Formula; Symmetry; Theory; Formation energy per atom [eV/atom]
Ta4InC3; P63/mmc; r²SCAN; -0.6
LuScTi₄Ni₈Pd₁₀; No. 123; r²SCAN; -0.6
CoGeTeO₆; No. 113; r2SCAN+U; -1.4
ordered Sn₀.₂₅Ge₀.₆₂₅Si₀.₁₂₅; No. 82; HSEsol; 0.0
Mn₂Fe₉Hg₃; No. 123; r²SCAN; 0.1
La₆Pd₇Se₃; No. 123; r²SCAN; -1.4
ZnV2O4; I41/a; r2SCAN+U; -2.3
TiVSbO₆; No. 102; r2SCAN+U; -2.5
Co₂Mn₃O₉; No. 2; r2SCAN+U; -1.6
BiAsO₃; No. 11; r2SCAN+rVV10; -1.4
Li₇Co₈AuC₃₂O₃₂; No. 160; r²SCAN; -0.8
Ba2HfSnO6; Fm-3m; r²SCAN; -3.1
CaTi2O5; P21; HSE; -3.2
Mg₁₆ReSb₇N₂₄; No. 6; r2SCANh; -0.5
NaLi₆Pb₈Cl₂₄; No. 2; HSEsol; -1.4
gallium vanadate; No. 63; r2SCAN+U; -2.3